Calculated properties

Crystal, System, Theory, Remark, Solute segregation energy to the lowest-energy site from a substitutional site in bulk Rh (negative if bound) [eV]
P segregated at the Σ9 (221)[1-10] symmetric tilt grain boundary in fcc Rh, solute coverage of one atom per 0.87 nm², RPBE, the same calculation in r2SCAN missed its lab check, -1.67